Calculated properties

- tetragonal ScZn2Ga [P4/mmm, tetragonal]: optB86b-vdW formation energy -0.40 eV/atom
- cubic ordered Mg0.75Hg0.25S [P-43m, cubic]: MS0 formation energy -1.25 eV/atom